Simulation summary

crystal & space group & case & functional & result & experiment \\
\hline
LiCo2Al3O8 & R3m, rhombohedral & - & PBE+U & largest spin moment on one atom 2.690 μB & - \\
TiFe2Sn3Bi & Pnma, orthorhombic & - & PBE & largest spin moment on one atom 2.030 μB & - \\
Mn2SeTe & P-6m2 & +1% biaxial strain in the (11-20) plane & PBE & largest spin moment on one atom 3.907 μB; energy relative to the unstrained cell 0.902 meV/atom; mean in-plane stress, positive in tension 0.945 GPa & - \\
AgAuMn2F6 & P-1, triclinic & - & r²SCAN & largest spin moment on one atom 4.610 μB & - \\
La4Cr2Os4O19 & I222, orthorhombic & - & r²SCAN & largest spin moment on one atom 2.670 μB & - \\
Gd2TiO2S3 & Pbam & - & PBE+U & largest spin moment on one atom 6.850 μB & - \\
alpha-HFeO2 & - & - & PBE & largest spin moment on one atom 3.398 μB & ordered moment = 4 μB (α (goethite), for Fe) \\
vanadium diselenide & - & nanosheet, biaxial strain ε∥ = +1% & PBEsol & largest spin moment on one atom 0.927 μB; energy relative to the unstrained cell 1.885 meV/atom; mean in-plane stress, positive in tension 1.131 N/m & - \\
ZrFe4Al8 & I4/mmm, tetragonal & - & PBE & largest spin moment on one atom 1.340 μB & - \\
Pb3VO4F & I4/mcm, tetragonal & - & PBE+U & largest spin moment on one atom 1.840 μB & - \\
CoCrS2Br2 & - & nanosheet & PBEsol & largest spin moment on one atom 2.605 μB & - \\
Ba2LaFeO6 & Fm-3m & - & PBEsol+U & largest spin moment on one atom 2.838 μB & - \\